Simulation summary

- platinum aluminum silicide (Pt2Al3Si) (space group #51), (301) surface plane: DFT (r2SCAN) surface energy 1.41 J/m²
- (11-24) La2Be2GeSi surface (space group #187): DFT (r2SCAN) surface energy 1.30 J/m²
- LaCoSi2 (space group R-3m), (10-17) surface, no spin: DFT (r2SCAN) surface energy 1.47 J/m²
- manganese indium antimonide (Mn6InSb) (space group #187), (0001) surface plane: DFT (r2SCAN) surface energy 0.98 J/m²
- Ni-Zn compound Ni5Zn (space group #189), (11-20) surface plane: DFT (r2SCAN) surface energy 2.00 J/m²
- manganese cobalt boride (MnCoB) (space group #51), (311) surface plane: DFT (r2SCAN) surface energy 2.68 J/m²
- Mn-Pd-Pt compound Mn5PdPt4 (space group #83), (310) surface plane: DFT (r2SCAN) surface energy 2.01 J/m²
- TeO2 (space group P21/c), (10-1) surface: r2SCAN+D4 surface energy 0.21 J/m²
- (010) Li3Mg2Ni2RuO8 surface (space group #35): r2SCAN+U (remark: may be polar) surface energy 1.26 J/m²
- Ti-Nb-Ni compound Ti5NbNi4 (space group #83), (111) surface plane, non-spin-polarized: DFT (r2SCAN) surface energy 2.20 J/m²
- manganese iron cobalt silicide (MnFeCoSi) (space group #216), (111) surface plane: DFT (r2SCAN) surface energy 2.43 J/m²
- (0001) BiHg3Se4I surface (space group #186), terminated at a different atomic plane: DFT (r2SCAN) (remark: may be polar) surface energy 0.17 J/m²
- lithium nickel ruthenium oxide (Li3Ni2RuO6) (space group #70), (012) surface plane: r2SCAN+U (remark: may be polar) surface energy 1.35 J/m²
- Mo3Co4ZnGe4 (space group I-42m), (103) surface, no spin: r2SCAN+rVV10 surface energy 2.71 J/m²
- molybdenum manganese carbide (MoMnC) (space group #14), (10-1) surface plane: DFT (PBEsol) surface energy 2.74 J/m²
- RuOs2O6 (space group Pnnm), (211) surface: DFT (r2SCAN) surface energy 1.68 J/m²
- silver fluoride (Ag3F8) (space group #14), (010) surface plane: DFT (r2SCAN) surface energy 0.20 J/m²
- silver indium sulfide (AgInS2) (space group #62), (100) surface plane: DFT (r2SCAN) surface energy 0.26 J/m²
- cadmium zinc telluride (CdZnTe2) (space group #122), (102) surface plane: r2SCAN+rVV10 surface energy 0.40 J/m²
- Li11Ni13O32 (space group R32), (10-11) surface: DFT (r2SCAN) surface energy 1.32 J/m²
- titanium molybdenum cobalt germanide (TiMoCo2Ge2) (space group #115), (001) surface plane, non-spin-polarized: r2SCAN+rVV10 (remark: may be polar) surface energy 2.81 J/m²
- palladium bismuth selenide (Pd6BiSe2) (space group #107), (001) surface plane: DFT (r2SCAN) surface energy 0.30 J/m²
- Sc3Pt2In3 (space group P-62m), (21-31) surface: DFT (r2SCAN) surface energy 1.36 J/m²
- scheelite-type LuVO4 (space group I41/a), (112) surface: DFT (r2SCAN) surface energy 1.06 J/m²